Calculated properties

When the point defect S(O) in cubic Ta4Li3KO12 [Im-3] (substitution level 1/24) is calculated with hybrid DFT (HSE06), the calculated widest gap near the Fermi level is 2.843 eV and the calculated gap between filled and empty levels is 2.843 eV.
We ran r2SCAN+SOC on the (11-20) surface of hexagonal GaSc4C2Sb [P-6m2] (film thickness 8.3 Å) and found that its work function is 2.86 eV.
We ran DFT-PBEsol on the neutral point defect Vac(O) (site 1 of 3) in monoclinic Cr2GaKO8 [C2/m] (36-atom supercell) and found that its calculated widest gap near the Fermi level is 1.225 eV and its calculated gap between filled and empty levels is 0.133 eV.
When the (11-20) surface of rhombohedral IrV2C [R3m] (film thickness 7.1 Å) is calculated with HSEsol, the work function is 4.19 eV.
When the (001) surface of orthorhombic CoMoGe [Pnma] (film thickness 6.9 Å) is calculated with SevenNet-l3i5 (machine-learned potential), the surface energy is 1.99 J/m2.
We ran HSEsol on a two-dimensional crystal of monoclinic CaSb2F12 [C2] (N = 2 layers) and found that its calculated band gap is 7.28 eV.
When the point defect Gd(Y) in hexagonal Ir3NbY2 [P63/mmc] (substitution level 1/12) is calculated with DFT-PBEsol, the density of states within about 0.4 eV of the Fermi level is 0.688 states/eV per atom, the spin polarisation near the Fermi level is -0.58 %, the net spin moment of the cell is 7.011 μB and the largest spin moment on one atom is 6.984 μB.
We ran r2SCAN+SOC on the (100) surface of tetragonal GaRh2CaSi [P4/nmm] (film thickness 8.2 Å) and found that its density of states within about 0.2 eV of the Fermi level is 0.387 states/eV per atom.
We ran DFT-PBEsol on hexagonal Mo3BaTe3 [P63/m] and found that its bulk modulus is 57 GPa.
We ran DFT-PBEsol on the (100) surface of tetragonal MnPdLaGe2 [I-4m2] (film thickness 4.2 Å) and found that its mean distance to the nearest neighbour is 2.554 Å, its distance between the film's outermost nuclei is 3.223 Å and its shortest distance between two atoms is 2.456 Å.
When the (100) surface of orthorhombic Ga2InAs2Sb [Imm2] (film thickness 6.3 Å) is calculated with PBEsol+D3(BJ) (remark: doubtful: it includes the strain energy of another functional's geometry), the surface energy is 0.82 J/m2.
When orthorhombic Al4CuPdY2 [Amm2] is calculated with DFT-PBEsol, the volume is 18.1 Å³/atom.
We ran GFN1-xTB (tight binding) on monoclinic Bi4STe2Se3 [Cm] and found that its bulk modulus is 55 GPa.
When the point defect Ge(Al) in orthorhombic AlCu4Ti3 [Pmm2] (substitution level 1/4) is calculated with OFR2 (remark: doubtful: it includes the strain energy of another functional's geometry), the substitution energy is 0.12 eV.
We ran DFT-PBEsol on Ge substituting for Al (next to 9 Al and 3 Cr) in Cr5Al8 [R3m] (1 in 16) and found that its substitution energy is 0.29 eV.
When a neutral Ga-on-Mg antisite (next to 8 Mg and 4 Sn) in Mg6GaSn [P4/mmm] (32-atom cell, from the pure elements) is calculated with PET-OMat-S (machine-learned potential), the defect formation energy is -0.01 eV.